First-principles data

BaEuO2 (#123) / PBE+D4+U (remark: doubtful: it includes the strain energy of another functional's geometry) / formation energy referenced to the Fm-3m phases of EuO and BaO: 70.00 meV/atom